DFT results

Within r²SCAN+rVV10, a surface Ta atom (bonded to 10 Ta, and to C of the adsorbate; level with the adsorbate-free surface's top heavy atom) beside the adsorbed product of the step AlMe2* → AlMe* + Me* (earlier: AlMe3 monomer dissociates at its bond to Me) on bare Ta(110) (coverage 0.81 per nm²) (remark: the product may have lower forms) is found to have a shortest Ta–Ta bond length of 2.79 Å, a Ta-Ta bond length (max) of 3.32 Å and a distance from surface Ta to the bonded C atom of the adsorbate of 2.39 Å.